Calculated properties

We ran GGA-PBEsol on the (100) surface of BaSn in Cmcm (10.7 Å film) and found that its density of states within about 0.2 eV of the Fermi level is 0.961 states/eV per atom.